Computed values

[r2SCAN+U] CsZnVP6O18 in P1: stiffness coefficient c45 = 1.7 GPa, stiffness coefficient c46 = -0.9 GPa, stiffness coefficient c56 = 5.7 GPa